crystal	symmetry	method	result
Zr2WO6	#12	r²SCAN+U+rVV10	V/N 12.1 Å3/atom
orthorhombic perovskite CaCrO3	-	HSE06	theoretical bandgap energy 2.12 eV
NbMoSi4	#3	r2SCAN	formation energy per atom -0.47 eV per atom
Bi2Si3O9	#176	HSE06	V/N 14.1 Å3/atom
CrSnSbO6	#102	r²SCAN+U	maximum on-site magnetic moment 2.45 μB; magnetisation μ0M 0.00 T; magnetic energy difference ΔE = E_other − EFM (lowest-energy other order) -1 meV per magnetic atom
YSc2O4	#63	r2SCAN	bulk modulus B0 184 GPa
Y3Ni5Al19	#63	r2SCAN	shear modulus 74 GPa; Young's modulus 181 GPa
(10-10)-oriented Mg3Zn11 surface	#187	r2SCAN	CH4 adsorption energy ΔE_ads in the molecular state from r2SCAN -0.09 eV